| formula | space group | theory | result |
|---|---|---|---|
| rhombohedral Sr₃Ca₂Al₉ | R3̄m | r²SCAN | mean Bader charge on strontium atoms 1.24 e; mean Bader charge on calcium atoms 1.29 e; mean Bader charge on aluminum atoms -0.70 e |
| triclinic V₂Se₃ | P1̄ | r²SCAN | mean Bader charge on vanadium atoms 1.37 e; mean Bader charge on selenium atoms -0.91 e |
| Pd6CuZn2 | Fmmm | r²SCAN | mean Bader charge on palladium atoms -0.22 e; mean Bader charge on copper atoms 0.24 e; mean Bader charge on zinc atoms 0.54 e |
| cubic PdInSn | F4̄3m | r²SCAN | mean Bader charge on palladium atoms -0.87 e; mean Bader charge on indium atoms 0.54 e; mean Bader charge on tin atoms 0.33 e |
| monoclinic Sr₃CuGe₃ | C2/m | r²SCAN | mean Bader charge on strontium atoms 1.34 e; mean Bader charge on copper atoms -0.42 e; mean Bader charge on germanium atoms -1.20 e |
| rhombohedral Ba₇Ti₂Nb₄O₂₁ | R3̄m | r²SCAN | mean Bader charge on barium atoms 1.60 e; mean Bader charge on titanium atoms 2.29 e; mean Bader charge on niobium atoms 2.77 e; mean Bader charge on oxygen atoms -1.28 e |
| trigonal IrCu₂ | P3̄m1 | r²SCAN | mean Bader charge on iridium atoms -0.30 e; mean Bader charge on copper atoms 0.15 e |
| AgAuO2 | Pmna | r²SCAN | mean Bader charge on silver atoms 0.67 e; mean Bader charge on gold atoms 1.14 e; mean Bader charge on oxygen atoms -0.90 e |
| monoclinic BaTeSe₃ | P2₁/m | r²SCAN+rVV10 | mean Bader charge on barium atoms 1.50 e; mean Bader charge on tellurium atoms 0.73 e; mean Bader charge on selenium atoms -0.75 e |
| orthorhombic Nb₃MoIr₄ | Pmmm | r²SCAN | mean Bader charge on niobium atoms 1.30 e; mean Bader charge on molybdenum atoms 0.67 e; mean Bader charge on iridium atoms -1.14 e |
| orthorhombic TiRh₅ | Cmmm | r²SCAN | mean Bader charge on titanium atoms 1.56 e; mean Bader charge on rhodium atoms -0.31 e |
| rhombohedral BaRu(BO₃)₂ | R3̄c | r²SCAN | mean Bader charge on barium atoms 1.68 e; mean Bader charge on ruthenium atoms 2.00 e; mean Bader charge on boron atoms 2.41 e; mean Bader charge on oxygen atoms -1.42 e |
| tetragonal La₄Ni | I4/m | r²SCAN | mean Bader charge on lanthanum atoms 0.42 e; mean Bader charge on nickel atoms -1.67 e |
| Cs2LiNp2S6 | C2/m | r²SCAN+rVV10 | mean Bader charge on cesium atoms 0.82 e; mean Bader charge on lithium atoms 0.91 e; mean Bader charge on neptunium atoms 2.04 e; mean Bader charge on sulfur atoms -1.10 e |
| trigonal Zr₂CuAuGa₂ | P3m1 | r²SCAN | mean Bader charge on zirconium atoms 1.59 e; mean Bader charge on copper atoms -0.67 e; mean Bader charge on gold atoms -1.62 e; mean Bader charge on gallium atoms -0.44 e |
| triclinic C₁₁H₁₁NO₅Zn | P1̄ | r²SCAN+rVV10 | mean Bader charge on nitrogen atoms -1.31 e; mean Bader charge on hydrogen atoms 0.08 e; mean Bader charge on zinc atoms 1.39 e; mean Bader charge on carbon atoms 0.49 e; mean Bader charge on oxygen atoms -1.26 e |
| Mg2Au9Zn3 | C222 | r²SCAN | mean Bader charge on magnesium atoms 1.64 e; mean Bader charge on gold atoms -0.57 e; mean Bader charge on zinc atoms 0.62 e |
| orthorhombic CsNa₂Sb | Pmmn | r²SCAN+rVV10 | mean Bader charge on cesium atoms 0.64 e; mean Bader charge on sodium atoms 0.76 e; mean Bader charge on antimony atoms -2.16 e |
| cubic CoNiCuGa | F4̄3m | r²SCAN | mean Bader charge on cobalt atoms 0.02 e; mean Bader charge on nickel atoms -0.26 e; mean Bader charge on copper atoms -0.03 e; mean Bader charge on gallium atoms 0.28 e |
| tetragonal Mg₃In₄Al | I4/mmm | r²SCAN | mean Bader charge on magnesium atoms 1.44 e; mean Bader charge on indium atoms -1.05 e; mean Bader charge on aluminum atoms -0.12 e |
| monoclinic C₁₀H₉N₃O₂ | P2₁ | r²SCAN+rVV10 | mean Bader charge on carbon atoms 0.40 e; mean Bader charge on hydrogen atoms 0.16 e; mean Bader charge on oxygen atoms -1.25 e; mean Bader charge on nitrogen atoms -0.98 e |
| Gd2S3-type scandium sesquioxide | Pnma | r²SCAN | mean Bader charge on scandium atoms 2.06 e; mean Bader charge on oxygen atoms -1.37 e |
| tetragonal Ni₄Pd₄Cu₅ | I4/m | r²SCAN | mean Bader charge on nickel atoms 0.13 e; mean Bader charge on palladium atoms -0.33 e; mean Bader charge on copper atoms 0.16 e |
| rhombohedral AuCrSe₂ | R3̄m | r²SCAN | mean Bader charge on gold atoms 0.07 e; mean Bader charge on chromium atoms 1.27 e; mean Bader charge on selenium atoms -0.67 e |
| tetragonal La₂Rh₄InGe₃ | P4̄m2 | r²SCAN | mean Bader charge on lanthanum atoms 1.60 e; mean Bader charge on rhodium atoms -0.84 e; mean Bader charge on indium atoms 0.37 e; mean Bader charge on germanium atoms -0.07 e |
| orthorhombic YMoB₄ | Pbam | r²SCAN | mean Bader charge on yttrium atoms 1.77 e; mean Bader charge on molybdenum atoms 0.73 e; mean Bader charge on boron atoms -0.62 e |
| orthorhombic Rb₂CoMnS₄ | Fddd | r²SCAN+rVV10 | mean Bader charge on rubidium atoms 0.83 e; mean Bader charge on cobalt atoms 0.86 e; mean Bader charge on manganese atoms 1.14 e; mean Bader charge on sulfur atoms -0.91 e |
| HfZrBi | P4/nmm | r²SCAN | mean Bader charge on hafnium atoms 0.55 e; mean Bader charge on zirconium atoms 1.14 e; mean Bader charge on bismuth atoms -1.69 e |
| monoclinic Ba₄SrBi₃O₁₂ | C2/m | r²SCAN | mean Bader charge on barium atoms 1.60 e; mean Bader charge on strontium atoms 1.59 e; mean Bader charge on bismuth atoms 2.43 e; mean Bader charge on oxygen atoms -1.27 e |
| orthorhombic PuPtHg | Cmcm | r²SCAN | mean Bader charge on plutonium atoms 1.48 e; mean Bader charge on platinum atoms -1.12 e; mean Bader charge on mercury atoms -0.35 e |
| LaPd2Zn9 | I41/amd | r²SCAN | mean Bader charge on lanthanum atoms 1.49 e; mean Bader charge on palladium atoms -0.83 e; mean Bader charge on zinc atoms 0.02 e |
| tetragonal Ga₄GeSb₂Te | I4̄2m | r²SCAN+rVV10 | mean Bader charge on gallium atoms 0.42 e; mean Bader charge on germanium atoms -0.35 e; mean Bader charge on antimony atoms -0.40 e; mean Bader charge on tellurium atoms -0.56 e |